DFT results

Q: What does hybrid DFT (HSE06) give for a (11-20) film of BiSr2I (thickness ≈ 10 Å, indices referred to the ordered cell, As substituted for the outermost Bi)?
A: The electron affinity is 2.2 eV.

Task: estimate the PET-OMat-S (machine-learned potential) result for CuTiGeSi in P4/nmm.
Answer: energy of formation -0.4 eV per atom

Task: estimate the rev-vdW-DF2 result for a (110)-oriented surface of GaZnRhIr in F-43m (6.3 Å thick) (remark: doubtful: it includes the strain energy of another functional's geometry).
Answer: surface energy 1.9 J/m²

Task: estimate the AM05 result for the (100) surface of TiNiGe2 in P4/nmm (11.0 Å film).
Answer: work function 4.2 eV